r2SCAN+rVV10 gives a Cl atom (bonded to Ti of the surface) of reacted SiH3Cl (split into SiH3 (on N and Ti) and Cl (on Ti)) on pristine TiN (100) facet (surface concentration Γ = 0.86 nm⁻²) (remark: other products may be lower) a chlorine–titanium bond distance to the surface of 2.45 angstrom and a vertical offset Δz from the highest non-H atom of the pre-adsorption surface of 2.4 angstrom.